Calculated properties

## MgO (P42/mnm), uniaxial strain ∥ [001]: +1%
PBE0@PBE results
calculated band gap: 5.77 eV
experimental value: unstrained MgO (rock-salt, Fm-3m): band gap 8.0 eV (approximate value)

## ZrHfO4 (Pmmn), under +6.75% shear between [100] and [001]
GW (G0W0@PBE) results
calculated band gap: 5.85 eV

## GeSi2N4 (P21/m)
r2SCAN results
calculated band gap: 4.32 eV

## Nb2Pd3Te8 (Pbam)
r²SCAN+rVV10 results
calculated band gap: 0.25 eV

## MgZn4S3Se2 (R3m), +1.2% uniaxial strain along [1-100]
AM05 results
calculated band gap: 1.61 eV

## CuAgBr2 (R3m)
PBE results
calculated band gap: 0.46 eV

## KCsGe2Cl6 (P4/mmm), at 1.5 gigapascals
PBEsol+D3(BJ) results
calculated band gap: 0.23 eV

## α-MoB2 (P6/mmm), +1.5% shear strain between [0001] and [11-20]
AM05 results
calculated band gap: 0.00 eV
experimental value: unstrained MoB2 (hexagonal, P6/mmm): band gap 0 eV (metallic, no gap)

## Al2CdGeO6 (R3), at the lattice parameters of CdTi2GeO6
PBE results
calculated band gap: 2.34 eV

## Nb2O5 (Cmmm), -1.2% uniaxial strain along [100]
r2SCAN results
calculated band gap: 1.96 eV
experimental value: unstrained Nb2O5 (phase not stated): band gap 3.4 eV (approximate)

## SnSiO4 (Cmmm), under biaxial strain of +1.5% in the (010) plane
GW (G0W0@PBE) results
calculated band gap: 3.64 eV

## AlYIn2N4 (P3m1)
PBE results
calculated band gap: 0.74 eV

## Pb2BiTaO6 (Pmm2), at 1.5 GPa
PBE results
calculated band gap: 1.44 eV

## Ga8Te2Se3S3 (P3m1)
LDA results
calculated band gap: 0.47 eV

## AlMo4C3 (P63/mmc), uniaxial strain ∥ [11-20]: +1.5%
PBEsol results
calculated band gap: 0.00 eV

## Ge2SSe, 2D sheet
HSE06@PBE results
calculated band gap: 1.58 eV

## In2CTe (R3m), uniaxial strain ∥ [0001]: +1.5%
TPSS results
calculated band gap: 0.00 eV

## Pb4GeSeTe4 (R3m)
PW91 results
calculated band gap: 0.78 eV

## ZrSe2, 2D sheet, uniaxial strain εxx = +1.2%, x ∥ shortest lattice vector
GFN1-xTB (tight binding) results
calculated band gap: 0.65 eV

## Te (Pm-3m), +1.5% biaxial strain in the (110) plane, other dimensions held
PBE results
calculated band gap: 0.00 eV
experimental value: unstrained Te (trigonal): band gap 0.33 eV (thermal gap)

## GaAl3As4 (P-43m)
PBE results
calculated band gap: 1.03 eV
experimental value: Ga0.25Al0.75As (alloy, F-43m): band gap 2.0 eV (300 K, indirect, Schottky barrier photoresponse)

## MoWSeTe3 (P3m1), under biaxial strain of -2.25% in the (0001) plane
rev-vdW-DF2 results
calculated band gap: 0.62 eV

## Pb3WS6 (Fm-3m), on the lattice of Ba3WS6
HSE06 results
calculated band gap: 0.33 eV

## ScInN2 (R-3m)
GW (G0W0@PBE) results
calculated band gap: 2.66 eV

## tetragonal HfO2
HSE06@PBE results
calculated band gap: 6.40 eV
experimental value: HfO2 (phase not stated): band gap 5.6 eV (approximate, gate dielectric)

## Zr2GeSiO8 (I-4), uniaxial strain ∥ [100]: -2%
LDA results
calculated band gap: 4.11 eV

## rocksalt CaSe
revPBE+D3(BJ) results
calculated band gap: 2.20 eV
experimental value: band gap 3.85 eV (NaCl type, single crystal, 2 K, indirect, X conduction band to Gamma valence band)

## SnGeTe2, 2D sheet, biaxial in-plane strain ε = +2%
HSE06 results
calculated band gap: 1.19 eV

## Zn3SnO4 (P3m1)
PBEsol+D3 results
calculated band gap: 0.00 eV

## monoclinic NaOH
GW (G0W0@PBE) results
calculated band gap: 5.63 eV

## Sn7ZnO8 (Pmm2), -1.5% biaxial strain in the (001) plane, other dimensions held
r²SCAN+D3(BJ) results
calculated band gap: 0.67 eV

## SnHgNAs (P3m1)
LDA results
calculated band gap: 0.00 eV